First-principles data

Compound & Symmetry & Case & Functional & CBM depth below vacuum [eV] \\
\hline
Cu2In2MgS5(20-1) slab & Cm, No. 8 & terminated by a half-occupied layer of Cu, with S and In beneath, from the bulk band edges & DFT-HSE06 & 3.29 \\